Ba6Y2Al4O15 (P2/c); r2SCAN meta-GGA; enthalpy of formation: -3.33 eV per atom
CaAu11Al (C2/m, monoclinic); r2SCAN meta-GGA; enthalpy of formation: -0.28 eV per atom
Ba2Al7Si (P4mm, tetragonal); r2SCAN meta-GGA; enthalpy of formation: -0.28 eV per atom
Zn8Ga15RuO32 (R-3m, rhombohedral); r2SCANh; enthalpy of formation: -1.99 eV per atom